Crystal & Symmetry & Theory & G [GPa] & Young's modulus (Y) [GPa] \\
\hline
triclinic TiMo$_6$S$_8$ & P1 & r2SCAN meta-GGA & 44 & 115 \\